Calculated properties

Ir2TiY (Fm-3m) by DFT-r2SCAN -> average QTAIM atomic volume of Y 12.4 Å3, average QTAIM atomic volume of Ti 10.1 Å3, average QTAIM atomic volume of Ir 23.5 Å3
Pb2LiNa3O6 (C2/m) by DFT-r2SCAN -> average QTAIM atomic volume of Na 8.0 Å3, average QTAIM atomic volume of Li 3.4 Å3, average QTAIM atomic volume of Pb 13.9 Å3, average QTAIM atomic volume of O 15.7 Å3
Sn3S4 (R-3m) by r2SCAN+rVV10 -> average QTAIM atomic volume of Sn 19.2 Å3, average QTAIM atomic volume of S 26.7 Å3
Pt2NiF8 (C2/m) by r2SCAN+U -> average QTAIM atomic volume of Ni 8.7 Å3, average QTAIM atomic volume of Pt 14.7 Å3, average QTAIM atomic volume of F 12.6 Å3
Pu3LaBa4O12 (C2/m) by r2SCAN+U -> average QTAIM atomic volume of Ba 24.6 Å3, average QTAIM atomic volume of La 17.7 Å3, average QTAIM atomic volume of Pu 15.5 Å3, average QTAIM atomic volume of O 15.3 Å3
Sc8CTe3S3 (R-3m) by DFT-r2SCAN -> average QTAIM atomic volume of Sc 12.7 Å3, average QTAIM atomic volume of C 19.4 Å3, average QTAIM atomic volume of Te 39.6 Å3, average QTAIM atomic volume of S 28.7 Å3
oxammite ((NH4)2C2O4·H2O) by r2SCAN+rVV10 -> average QTAIM atomic volume of C 5.2 Å3, average QTAIM atomic volume of H 2.2 Å3, average QTAIM atomic volume of O 16.9 Å3, average QTAIM atomic volume of N 15.5 Å3
IrZrSc2 (Cmcm) by DFT-r2SCAN -> average QTAIM atomic volume of Sc 13.0 Å3, average QTAIM atomic volume of Zr 25.7 Å3, average QTAIM atomic volume of Ir 33.2 Å3
TaSe3 (tantalum triselenide) (P2_1/m) by r2SCAN+rVV10 -> average QTAIM atomic volume of Ta 13.0 Å3, average QTAIM atomic volume of Se 24.6 Å3
Au2Mg2Sr (I4/mmm) by DFT-r2SCAN -> average QTAIM atomic volume of Sr 20.1 Å3, average QTAIM atomic volume of Mg 7.7 Å3, average QTAIM atomic volume of Au 41.4 Å3
Na2FePO4F (Pbcn) by r2SCAN+U -> average QTAIM atomic volume of Na 8.2 Å3, average QTAIM atomic volume of Fe 10.0 Å3, average QTAIM atomic volume of P 2.8 Å3, average QTAIM atomic volume of O 16.1 Å3, average QTAIM atomic volume of F 12.1 Å3
PtIrTi2 (Cmmm) by DFT-r2SCAN -> average QTAIM atomic volume of Ti 9.4 Å3, average QTAIM atomic volume of Ir 21.1 Å3, average QTAIM atomic volume of Pt 20.6 Å3